- C3I3N3 [R-3c]: MGGAC theoretical lowest direct bandgap 3.172 eV